DFT results

According to rev-vdW-DF2//r2SCAN+rVV10, the reaction PH2C(CH3)3(g) → PHC(CH3)3* + H* (dissociative adsorption) at two bonded surface atoms (bare Ge and bare Ge) on Ge(110) with H termination away from the reaction site (1.36 nm² cell) (remark: not checked against measurements) has a pre-reaction adsorption energy, negative when bound of -1.12 eV and a reaction energy with the separated reactants as the zero of energy, to the product of -1.04 eV.
At the HSE06 + Boltzmann transport with a constant mean free path level, ReSiTa [P-62m] (r2SCAN structure) (remark: the same calculation in r2SCAN missed its lab check; the mean Hall coefficient's sign depends on the scattering that is assumed; may not be converged) shows an apparent carrier concentration from the magnitude of the mean Hall coefficient at 295 K of 37.9 ×10²² cm⁻³ and a 295 K Hall mobility per nm of MFP of 0.0942 cm²/Vs.
According to harmonic transition-state theory on optB88-vdW//rev-vdW-DF2, the reaction cyclo[CH2CH2CH2CH2CHCH]* → cyclo[CH2CH2CH2CHCHCH]* + H* on Si-terminated TiSi(210) (axes b < c < a) (remark: the same calculation in rev-vdW-DF2 missed its lab check on barriers) has a base-10 logarithm of the forward reaction rate constant in s⁻¹ at 200 °C of 5.1, a base-10 logarithm of the forward reaction rate constant in s⁻¹ at 300 °C of 6.3, a base-10 logarithm of the forward reaction rate constant in s⁻¹ at 400 °C of 7.1, a log10 of the backward rate constant in site⁻¹ s⁻¹ at 300 °C and unit coverages of 8.8 and a log10 of the reaction probability per gas-surface collision at 300 °C of -2.6.
According to r2SCAN meta-GGA, an O vacancy in the near-interface region of SiO2 on strained Si0.75Ge0.25(001) (matched to Si) (0.9 Å into the Si0.75Ge0.25 from interface 1, total charge 0, reaction: Si-Si + HF → Si-F + H-Si) (remark: one path at one site in one model; the reactants have a lower arrangement; not checked against measurements) has a relative energy of the initial state (zero: separated neutral site and HF gas molecule) of -0.03 eV.